DFT results

At the DD-PBE0 on HSE06 geometries level, the Zr_{Hf}-Ta_{Hf} associate in baddeleyite-type HfO2 (charge 0, spin 1/2, about C1 symmetry, nucleus: Zr with 7 O at 2.04 to 2.28 Å, part of the defect, 3.4 Å from the atom with the most spin) (remark: hardly checked against measurements for such a metal; the isotropic part lacks core polarization) shows an axial hyperfine parameter b of ⁹¹Zr (defined by A∥ = a + 2b) of 0.56 MHz.